{"formula": "gas-phase protolysis Ti(CH3)2Cp2 + HCl → Ti(CH3)Cp2Cl + CH4", "xc": "transition-state theory with Eckart tunneling on PBE0-D3(BJ)//ωB97X-D3(BJ)", "remark": "the same calculation in ωB97M-V missed its lab check on rates", "log10 k at 100 °C (high-pressure limit, k in cm³ molecule⁻¹ s⁻¹)": -14.3, "log10 k at 200 °C (high-pressure limit, k in cm³ molecule⁻¹ s⁻¹)": -14.2, "log10 k at 300 °C (high-pressure limit, k in cm³ molecule⁻¹ s⁻¹)": -14.2, "log10 k at 400 °C (high-pressure limit, k in cm³ molecule⁻¹ s⁻¹)": -14.1}
{"formula": "the gas-phase abstraction Zr(N(CH3)2)4 + CH3 → Zr(CH3NCH2)(N(CH3)2)3 + CH4", "xc": "transition-state theory with Eckart tunneling on PBE0-D3(BJ)//ωB97X-D3(BJ)", "remark": "not checked against measurements", "log10 k at 100 °C (high-pressure limit, k in cm³ molecule⁻¹ s⁻¹)": -14.6, "log10 k at 200 °C (high-pressure limit, k in cm³ molecule⁻¹ s⁻¹)": -14.3, "log10 k at 300 °C (high-pressure limit, k in cm³ molecule⁻¹ s⁻¹)": -14.0, "log10 k at 400 °C (high-pressure limit, k in cm³ molecule⁻¹ s⁻¹)": -13.7}
{"formula": "vapor-phase ligand metathesis of ZrH2Cl2 with SiH4 giving ZrH3Cl and SiH3Cl", "xc": "transition-state theory with Eckart tunneling on PW6B95-D3(BJ)//ωB97X-D3(BJ)", "remark": "not checked against measurements", "log10 k at 100 °C (high-pressure limit, k in cm³ molecule⁻¹ s⁻¹)": -27.8, "log10 k at 200 °C (high-pressure limit, k in cm³ molecule⁻¹ s⁻¹)": -24.2, "log10 k at 300 °C (high-pressure limit, k in cm³ molecule⁻¹ s⁻¹)": -22.2, "log10 k at 400 °C (high-pressure limit, k in cm³ molecule⁻¹ s⁻¹)": -20.9}
{"formula": "gas-phase addition MoOCl4 + SiH3N(CH3)2 → Mo(N(CH3)2)(SiH3O)Cl4", "xc": "transition-state theory with Eckart tunneling on r2SCAN-D4//ωB97X-D3(BJ)", "remark": "not checked against measurements; may be far slower at low pressure", "log10 k at 100 °C (high-pressure limit, k in cm³ molecule⁻¹ s⁻¹)": -24.8, "log10 k at 200 °C (high-pressure limit, k in cm³ molecule⁻¹ s⁻¹)": -23.0, "log10 k at 300 °C (high-pressure limit, k in cm³ molecule⁻¹ s⁻¹)": -21.8, "log10 k at 400 °C (high-pressure limit, k in cm³ molecule⁻¹ s⁻¹)": -20.9}
{"formula": "the gas-phase protolysis SiCl3F + HF → SiCl2F2 + HCl", "xc": "transition-state theory with Eckart tunneling on PW6B95-D3(BJ)//ωB97X-D3(BJ)", "remark": "the same calculation in ωB97M-V missed its lab check on rates", "log10 k at 100 °C (high-pressure limit, k in cm³ molecule⁻¹ s⁻¹)": -29.2, "log10 k at 200 °C (high-pressure limit, k in cm³ molecule⁻¹ s⁻¹)": -25.8, "log10 k at 300 °C (high-pressure limit, k in cm³ molecule⁻¹ s⁻¹)": -23.5, "log10 k at 400 °C (high-pressure limit, k in cm³ molecule⁻¹ s⁻¹)": -21.9}
{"formula": "the gas-phase protolysis Mo(OH)2Cl2 + H2O → Mo(OH)3Cl + HCl", "xc": "transition-state theory with Eckart tunneling on PBE0-D3(BJ)//ωB97X-D3(BJ)", "remark": "the same calculation in ωB97M-V missed its lab check on rates; overstated, as the saddle lies below the reactants", "log10 k at 100 °C (high-pressure limit, k in cm³ molecule⁻¹ s⁻¹)": -14.6, "log10 k at 200 °C (high-pressure limit, k in cm³ molecule⁻¹ s⁻¹)": -13.7, "log10 k at 300 °C (high-pressure limit, k in cm³ molecule⁻¹ s⁻¹)": -13.4, "log10 k at 400 °C (high-pressure limit, k in cm³ molecule⁻¹ s⁻¹)": -13.4}
{"formula": "the gas-phase silylation Ni(tmeda)Cl2 + SiH2Cl2 → Ni(SiHCl2)(tmeda)Cl + HCl", "case": "tmeda: tetramethylethylenediamine", "xc": "transition-state theory with Eckart tunneling on ωB97M-V//ωB97X-D3(BJ) (ωB97X-V for some structures)", "remark": "not checked against measurements; needs a change of spin, so may be far slower", "log10 of the triplet-channel high-pressure limiting rate coefficient in cm³ molecule⁻¹ s⁻¹ at 100 °C": -34.0, "log10 of the triplet-channel high-pressure limiting rate coefficient in cm³ molecule⁻¹ s⁻¹ at 200 °C": -30.1, "log10 of the triplet-channel high-pressure limiting rate coefficient in cm³ molecule⁻¹ s⁻¹ at 300 °C": -27.5, "log10 of the triplet-channel high-pressure limiting rate coefficient in cm³ molecule⁻¹ s⁻¹ at 400 °C": -25.7}
{"formula": "protolytic elimination of HF from SiF4 + CH3C(O)OH to form SiF3OC(CH3)(O) in the gas phase", "xc": "transition-state theory with Eckart tunneling on ωB97M-V//ωB97X-D3(BJ)", "remark": "this method missed its lab check on rates; part of the path wasn't followed, so the barrier may be higher", "log10 k at 100 °C (high-pressure limit, k in cm³ molecule⁻¹ s⁻¹)": -19.5, "log10 k at 200 °C (high-pressure limit, k in cm³ molecule⁻¹ s⁻¹)": -18.4, "log10 k at 300 °C (high-pressure limit, k in cm³ molecule⁻¹ s⁻¹)": -17.6, "log10 k at 400 °C (high-pressure limit, k in cm³ molecule⁻¹ s⁻¹)": -17.1}
{"formula": "gas-phase protolysis MoHCp(CO)3 + CH3OH → MoH(CH3O)(CO)3 + CpH", "xc": "transition-state theory with Eckart tunneling on r2SCAN-D4//ωB97X-D3(BJ) (ωB97X-V for some structures)", "remark": "the same calculation in ωB97M-V missed its lab check on rates", "log10 k at 100 °C (high-pressure limit, k in cm³ molecule⁻¹ s⁻¹)": -30.7, "log10 k at 200 °C (high-pressure limit, k in cm³ molecule⁻¹ s⁻¹)": -27.2, "log10 k at 300 °C (high-pressure limit, k in cm³ molecule⁻¹ s⁻¹)": -24.9, "log10 k at 400 °C (high-pressure limit, k in cm³ molecule⁻¹ s⁻¹)": -23.3}
{"formula": "the gas-phase protolysis GaHF2 + H2 → GaH2F + HF", "xc": "transition-state theory with Eckart tunneling on PW6B95-D3(BJ)//ωB97X-D3(BJ)", "remark": "the same calculation in ωB97M-V missed its lab check on rates", "log10 k at 100 °C (high-pressure limit, k in cm³ molecule⁻¹ s⁻¹)": -26.4, "log10 k at 200 °C (high-pressure limit, k in cm³ molecule⁻¹ s⁻¹)": -23.3, "log10 k at 300 °C (high-pressure limit, k in cm³ molecule⁻¹ s⁻¹)": -21.2, "log10 k at 400 °C (high-pressure limit, k in cm³ molecule⁻¹ s⁻¹)": -19.8}
{"formula": "gas-phase protolysis WH2Cp2 + CH3CH(CH3)OH → WH(CH3CH(CH3)O)Cp2 + H2", "xc": "transition-state theory with Eckart tunneling on PBE0-D3(BJ)//ωB97X-D3(BJ)", "remark": "the same calculation in ωB97M-V missed its lab check on rates", "log10 k at 100 °C (high-pressure limit, k in cm³ molecule⁻¹ s⁻¹)": -46.0, "log10 k at 200 °C (high-pressure limit, k in cm³ molecule⁻¹ s⁻¹)": -39.6, "log10 k at 300 °C (high-pressure limit, k in cm³ molecule⁻¹ s⁻¹)": -35.4, "log10 k at 400 °C (high-pressure limit, k in cm³ molecule⁻¹ s⁻¹)": -32.3}
{"formula": "silylation channel of the gas-phase HfI4 + Si2Cl6 reaction leading to Hf(SiCl3)I3 + SiCl3I", "xc": "transition-state theory with Eckart tunneling on PW6B95-D3(BJ)//ωB97X-D3(BJ)", "remark": "not checked against measurements", "log10 k at 100 °C (high-pressure limit, k in cm³ molecule⁻¹ s⁻¹)": -37.1, "log10 k at 200 °C (high-pressure limit, k in cm³ molecule⁻¹ s⁻¹)": -32.6, "log10 k at 300 °C (high-pressure limit, k in cm³ molecule⁻¹ s⁻¹)": -29.6, "log10 k at 400 °C (high-pressure limit, k in cm³ molecule⁻¹ s⁻¹)": -27.5}